DFT results

At the rev-vdW-DF2 level, SiCl(CH3)3 on the (0001) surface of cobalt shows a shortest Cl–Co bond length between adsorbate and surface of 2.53 angstrom, a longest C-Si bond length in the adsorbate of 1.87 angstrom and a r(Si–Cl) within the adsorbate of 2.15 angstrom. According to r2SCAN+rVV10, atomic Cl adsorbed on bare CoSi2(111), ending in a Si-Co-Si trilayer (coverage 0.91 per nm²) has a shortest bond from adsorbate Cl to surface Co of 2.39 angstrom and a shortest bond from adsorbate Cl to surface Si of 2.16 angstrom.